Within r2SCAN+rVV10, a single Mn adatom at a triangular-microfacet step edge (B step) on the (111) face of Ag is found to have an energy at the step's foot relative to the terrace of -0.605 eV.

An F atom (in F4Mo; bonded to Mo) of reacted MoF6 (split into F4Mo (on Al) and 2 × F (on Al)) on pristine Al(111) (θ = 0.91 nm⁻²) was studied in r2SCAN ΔSCF on r2SCAN+rVV10 geometries (remark: its lab check passed, but had no case like this; other products may be lower), where its core-level F 1s binding energy (from the Fermi level, calibrated to one measured line) equals 683.72 eV.

The removal of one surface atom as H2O(g) on initially clean (010) facet of α-phase MoO$_3$ with HBr adsorbed to a surface density of 10.8 × 10¹⁴ molecules/cm² (periodic surface cell, 1.29 nm² in area) was studied in rev-vdW-DF2//r2SCAN+rVV10 (remark: not checked against measurements; a rebuilt layer, which a real surface needn't reach; an upper bound; the slab may be too thin), where its removal energy (at the easiest site found, with any ligands taken from the surface) equals 0.88 eV.

Within r2SCAN molecular dynamics, the recoil ejection of Cl from the surface of a-SiO$_2$ with OH (reconstructed) + 2.8 HCl nm⁻² (kick along the outward normal to the Cl atom, which has no covalent bonds to the surface and lies 0.25 Å below the highest atom, 1.45 nm² cell at 0 K, one trajectory after a recoil of 1.915 eV, the departing fragment being the kicked atoms with any ligands that hung on them, less any that have broken away) (remark: may be off, as the trajectory didn't conserve energy well; a learned potential made the glass) is found to have a greatest force pulling the departing fragment back of 1.19 eV/Å and a rise of the departing fragment at the greatest force of 1.62 Å.

Within RPBE on r2SCAN geometries, vacancy-mediated migration of nickel in MoP (molybdenum phosphide) (space group P-6m2) (occupying the P lattice site, associated with a missing P atom) (remark: not checked against measurements) is found to have a solute-vacancy binding energy (positive if they attract) of -0.02 eV.

Within DFT-r2SCAN, a Ga atom (with a share of the trapped electrons; neighbours O at 1.86, 1.90 and 1.98 Å; nearest metal Zn at 2.44 Å; 3.14 Å from the defect) at an O vacancy holding one H (charge -1; as H on metal; the missing O was bonded to 2 Ga and 1 Zn; nearest metals Zn at 1.7 Å, Ga at 1.9 Å, Zn at 2.5 Å, Zn at 3.0 Å and Ga at 3.1 Å) in amorphous ternary oxide containing gallium and zinc in a mole ratio of 1 to 1 (remark: not checked against measurements; a learned potential made the glass; metals trap two of the electrons; includes a lasting rearrangement of the glass; without the cell's charged background, about 0.2 eV higher per unit of positive charge; with the core hole its sign may differ) is found to have an initial-state Ga 1s binding-energy shift (relative to its element's mean in the defect-free film) of -0.26 eV and an initial-state Ga 1s binding-energy shift (relative to the same atom without the defect) of -0.08 eV.

Within PBEsol ΔSCF on r2SCAN+rVV10 geometries, an O atom (bonded to O, and to Ga of the surface) of intact adsorbed O3 on bare In$_{0.5}$Ga$_{0.5}$As (110) substrate (θ = 0.69 nm⁻²) (remark: not checked against measurements; the alloy is an ordered stand-in; at best metastable, as a reacted form is lower; less sure, as electrons probably drifted into a level that the hole pulls down) is found to have a core-level O 1s binding-energy shift (relative to O bonded to O in gaseous O3) of -6.03 eV.

Within harmonic transition-state theory on rev-vdW-DF2, the dissociation of adsorbed Mo(N(CH$_3$)$_2$)4 into adsorbed Mo(N(CH$_3$)$_2$)3 and adsorbed N(CH$_3$)$_2$ on Mo(110) carrying 14.3 Zn atoms per nm² (slab area 1.75 × 10⁻¹⁴ cm² per cell) (remark: this method missed its lab check on clean surfaces' barriers; DFT didn't follow the whole path; may be too fast, as any rise to the separated fragments isn't counted) is found to have a log10 of the forward rate constant in s⁻¹ (200 °C) of -0.8, a log10 of the forward rate constant in s⁻¹ (300 °C) of 0.9, a log10 of the forward rate constant in s⁻¹ (400 °C) of 2.1 and a log10 of the reaction probability per collision from the gas (300 °C) of -8.8.

Within rev-vdW-DF2 with HSE06 band edges, aluminum-site barium (BaAl) in ordered Ga$_{0.5}$Al$_{0.5}$Sb (space group P-4m2) (ordered alloy, elemental reference states for all atomic chemical potentials) (remark: not converged with the cell's size; not checked against measurements) is found to have a formation energy with Fermi level in mid gap of 0.81 eV and a most stable charge with Fermi level in mid gap of -1 e.

Within B3LYP-D4/C-PCM with no outer waters, the [As(C$_3$H$_3$O$_4$)$_2$(OH)$_4$]⁻ anion in water (octahedral, singlet, ligand bound by 2 carboxyl O, protonated at carboxyl O ×2; ligand, in any protonation state: malonate) is found to have a bond length from As to the ligand's carboxyl O of 2.014 Å, a shortest bond length from As to hydroxide of 1.786 Å and a longest bond length from As to hydroxide of 1.820 Å.

Within DFT-r2SCAN, vacancy-mediated migration of gold in TaN (tantalum mononitride) (space group P-6m2) (occupying the N lattice site, associated with a missing N atom) is found to have a Bader charge of Au (in the lowest state) of -1.10 e, a magnetic moment of Au (in the lowest state) of 0 μB, a relaxation volume (in the lowest state) of 17.8 Å³, a shortest Au-Ta distance (in the lowest state) of 2.40 Å and a shortest Au-N distance (in the lowest state) of 2.75 Å.

Within DFT-r2SCAN, an O atom (bonded to 3 Ga; 3.03 Å from the defect) at an O vacancy holding one H (charge +1; as H on metal; the missing O was bonded to 1 In and 2 Ga; nearest metals Ga at 1.9 Å, Ga at 2.1 Å, In at 2.2 Å, Ga at 3.6 Å and Ga at 3.6 Å) in amorphous In-Ga oxide (In:Ga = 1:5) (remark: such values missed their lab check; a learned potential made the glass; the sign means little, as η is near 1) is found to have a quadrupole coupling C_Q of ¹⁷O of -4.52 MHz and a field-gradient asymmetry η of 0.92.

AlH(CH$_3$)$_2$* → AlH(CH$_3$)* + CH$_3$* on the (001) face of θ-CuAl$_2$, Al-terminated, with 2.2 hfac nm⁻² preadsorbed (1.83 nm² cell, hfac: hexafluoroacetylacetonate) was studied in harmonic transition-state theory on rev-vdW-DF2 (remark: this method missed its lab check on clean surfaces' barriers; counts from the reactant's rearranged layer; the search may have missed a lower arrangement of the layer), where its log10 of the reaction probability per collision from the gas (300 °C, if the layer doesn't block it) equals 0.0.

Within DD-PBE0 on HSE06 geometries, zirconium-site ruthenium (RuZr) in baddeleyite (zirconium dioxide) (charge +1, spin 3/2, about C1 symmetry, nucleus: O with 1 Ru at 2.04 Å and 3 Zr at 2.21 to 2.51 Å, 2.04 Å from the atom with the most spin) is found to have an isotropic ¹⁷O hyperfine coupling a of -3.46 MHz, an axial ¹⁷O hyperfine coupling b (A∥ = a + 2b) of 3.45 MHz, a quadrupole coupling eQVzz/h of ¹⁷O of -3.69 MHz and a net spin on the atom (in its Voronoi cell) of 0.106 electrons.

The zirconium-copper pair (Zr$_{Hf}$–Cu$_{i}$) in monoclinic hafnia (space group P2$_1$/c) (charge +3, atom: O with 1 Cu at 1.83 Å, 2 Hf at 2.18 to 2.20 Å and 1 Zr at 2.32 Å, 1.8 Å from the defect) was studied in r2SCAN ΔSCF (remark: such values missed their lab check), where its initial-state part of the O 1s shift (relative to the same site in the perfect crystal) equals 1.98 eV.

Within DFT-r2SCAN, an In vacancy near the interface of Al2O3 on As-terminated In0.5Ga0.5As(001) (8.4 Å into the In0.5Ga0.5As from interface 2, the lower As-terminated (001) face of In0.5Ga0.5As against Al2O3, at a site bonded to 4 As) (remark: one site in one model; one charge is only metastable; the defect moves or rebonds away from this site; a broken-symmetry spin state; the same calculation in HSE06 missed its lab check) is found to have a transition level above valence band of In0.5Ga0.5As (0/-1) of -0.14 eV.